Q: What does r2SCAN+rVV10 give for a surface Cu atom (bonded to 9 Cu, and to N of the adsorbate; 0.1 Å above the adsorbate-free surface's top heavy atom; one of 2 alike) beside intact adsorbed N2H4 on pristine copper (111) substrate (adsorption density 1.14 nm⁻²)?
A: The lower end of the Cu–Cu bond-length range is 2.50 Å, the longest Cu-Cu bond distance is 2.60 Å and the d(Cu–N_ads) is 2.15 Å.